{"compound": "SrBi2B4O10", "space_group": "P-1, triclinic", "method": "r²SCAN", "volume [Å³ per atom]": 12.3}